Simulation summary

Crystal  Symmetry  System  Method  Remark  Result
MgO  Fm-3m  vanadium (V, which isn't a vacancy) on Mg's site, charge 0, spin 3/2, about Oh symmetry, nucleus: V with 6 O at 2.14 Å, part of the defect and with the most spin  PBEsol on HSE06 geometries  transition-metal guests' couplings missed their lab check; the orbital term is left out, and may be large  isotropic part of the ⁵¹V A tensor -116 MHz; axial anisotropy (A$_∥$ − A$_{iso}$)/2 of the ⁵¹V hyperfine tensor 0.00 MHz
reaction 2 Al(CH3CH(CH2)CH3)3(g) + Cu(acac)2(g) → CuAl2(s) + 3/2 CH3CHCHC(CH3)O(g) + 6 CH3C(CH2)CH3(g) + 5/2 CO(g) + 4 H2(g)  -  acac: acetylacetonate  ωB97M-V with measured sublimation enthalpies and rev-vdW-DF2's formation energy of the solid  this method missed its lab check  change in enthalpy on reaction, ΔH, at 298 K 5.85 eV
WN  Pm-3m  interstitial He, under 1 bar of He, if no compound forms  PBEsol on rescaled r²SCAN geometries  not checked against measurements  log10 of the equilibrium concentration of dissolved He in atoms per host atom at 100 °C -26.8; log10 of the equilibrium concentration of dissolved He in atoms per host atom at 400 °C -18.1; log10 of the equilibrium concentration of dissolved He in atoms per host atom at 800 °C -14.1
an adatom of Ge on free-standing monolayer 2H-MoSe2  -  -  r²SCAN+rVV10  the carrier is lower when delocalised; such values missed their lab check  ε(0/-1) − E$_v$ 2.01 eV; E$_c$ − ε(0/-1) -0.44 eV; vacuum-aligned ε(0/-1) -3.57 eV
2H-aluminum nitride  -  $\mathrm{S_{N}}$–$\mathrm{Zr_{Al}}$ pair, charge -1, spin 1/2, about C1 symmetry, nucleus: Al with 4 N at 1.82 to 1.91 Å, 3.12 Å from the atom with the most spin  DD-PBE0 on HSE06 geometries  the ground state is unsure; the isotropic part lacks core polarization  ²⁷Al Fermi contact coupling A$_{iso}$ 7.91 MHz; b(²⁷Al) = (A$_∥$ − A$_{iso}$)/2 1.03 MHz
amorphous Al2O3 on amorphous In3GaZn2O8  -  O atom (bonded to 3 Al at 1.79 to 1.94 Å; 4.3 Å from the defect's centre; 4.4 Å into the amorphous Al2O3 from the other interface) at an O vacancy (charge +2; 3.3 Å into the amorphous Al2O3 from the interface) in a stack  HSE06  one small model of the interface; includes a wider rearrangement of the stack  IAO atomic charge of oxygen in the electronic ground state -0.88 e
Ru substituting for Si at the coincidence interface of tetragonal WSi2(110) with Ti-terminated TiN(111)  -  one solute atom per 0.71 nm², matched at 4:9 surface cells, rotated by 0.2°, TiN strained by 1.2% and 0.4%  RPBE  not checked against measurements; an idealized interface, with no sites tried inside the TiN  energy change on moving the solute from a substitutional site in bulk WSi$_2$ to the most stable segregation site -2.23 eV
short-circuited Rh(111)/wurtzite Al$_{0.86}$Sc$_{0.14}$N(0001)/Rh(111) capacitor  -  film of 8 cation planes, ordered alloy, rarer cation arranged in zigzag chains, cubic close-packed Rh strained in-plane to the film, abrupt interfaces and a single domain, interface the polarization is directed away from  r²SCAN+rVV10  not checked against measurements  interfacial Sc–Rh contact density (Sc in the film, Rh in the electrode) 4.9 per nm²; length of the shortest contact between scandium in the film and rhodium in the electrode 2.66 angstrom; mean interfacial bond length between film Sc and electrode Rh 3.00 angstrom
bare Si$_{0.5}$Ge$_{0.5}$(100) in the p(2×2) buckled-dimer reconstruction  -  C atom (in C9H17HfN2; bonded to 3 H and N; one of 4 alike) of reacted HfCp(NMe2)3 (split into C9H17HfN2 (on Ge) and C2H6N (on Si)), coverage 0.82 × 10¹⁴ cm⁻²  PBEsol ΔSCF on r²SCAN+rVV10 geometries  its lab check passed, but had no case like this; one random arrangement of the alloy; other products may be lower  C 1s binding energy (referenced to the vacuum level of the adsorbate-free surface, calibrated to one measured line) 291.03 eV
hydroxylated (101) surface of α-cristobalite SiO$_2$, 4.9 OH nm⁻², all single silanols  -  reaction O-H* + FeCp2 → O-Fe(C5H5)* + CpH (first ligand exchange), surface cell area 1.63 nm²  RPBE//r²SCAN+rVV10  not checked against measurements; the path was followed in a higher electronic state  pre-desorption reaction energy, from separated reactants to adsorbed products 1.78 eV; E$_{des}$ (product) -0.06 eV
Au adatom on Re(0001)  -  -  transition-state theory on PBEsol with r²SCAN+rVV10's prefactor  the same calculation in r2SCAN+rVV10 missed its lab check on barriers  per-path rate constant for hopping in the lowest-barrier direction at 25 °C 1.5e+08 s⁻¹; per-path rate constant for hopping in the lowest-barrier direction at 100 °C 9.7e+08 s⁻¹; per-path rate constant for hopping in the lowest-barrier direction at 250 °C 7.8e+09 s⁻¹; per-path rate constant for hopping in the lowest-barrier direction at 400 °C 2.5e+10 s⁻¹
In-Ga-Zn oxide (amorphous, 3:2:1 metal atomic ratio)  -  O atom (bonded to 3 In and 1 Ga at 1.93 to 2.43 Å), undefected host, quenched structure no. 7  HSE06 on r²SCAN geometries  such values missed their lab check; a learned potential made the glass  C_Q(¹⁷O) -2.56 MHz
amorphous In-Ga-Zn oxide (In:Ga:Zn = 1:1:4)  -  O vacancy holding one H (charge 0; as H on metal; the missing O was bonded to 1 Ga and 2 Zn; nearest metals Zn at 1.7 Å, Ga at 1.8 Å, Zn at 2.1 Å, Zn at 3.1 Å and Zn at 3.2 Å)  HSE06  not checked against measurements; a learned potential made the glass; it may ionize in a larger cell  energy above the average of the two neighbouring charge states (positive values indicate a form that is never stable) 0.78 eV
indium gallium oxide (amorphous, 1 In per 1 Ga)  -  O atom (bonded to 3 In; 3.32 Å from the defect) at an O vacancy with one H 4.3 Å away (charge -1; as H on metal; the missing O was bonded to 1 In and 2 Ga; the metals nearest to the vacant site are Ga at 1.6 Å, Ga at 1.7 Å, In at 1.8 Å, Ga at 2.7 Å and Ga at 4.2 Å)  r2SCAN  such values missed their lab check; a learned potential made the glass; metals trap two of the electrons, and in HSE06 such forms are almost never as stable as charge +1  C_Q(¹⁷O) 4.64 MHz; η$_Q$ 0.28
regular Zn atom (as a self-trapping site) near the interface of amorphous Al2O3 on amorphous InGaZn4O7  -  interface 2, depth 3.5 Å into a-InGaZn$_4$O$_7$, 4 oxygen neighbors  TASK  one site in one model; shallow levels aren't counted  stable charge q between the valence and conduction band edges of a-InGaZn$_4$O$_7$ 0.00 e
isolated TiO$_2$(101) slab of 6 cation layers cleaved from bulk anatase (I41/amd)  -  2×1 supercell, non-passivated, 2 Gd_Ti and 1 V_O in each 39 Å² cell, dopants placed in the outermost cation layer  PBEsol on r²SCAN+rVV10 geometries  the same calculation in r2SCAN+rVV10 missed its lab check  segregation energy relative to the film center (negative if favorable) -0.261 eV per Gd